Compound, System, Theory, N Bader charge q (ground state) [e], Defect-induced change in the Bader charge on nitrogen [e]
AlN, "pair made of zirconium substituting for aluminum and a vacancy on the aluminum sublattice (Zr_Al–V_Al), charge -2, atom: N with 2 Al at 1.80 Å and 1 Zr at 1.93 Å, 1.9 Å from the defect", DFT (r2SCAN), -2.02, 0.38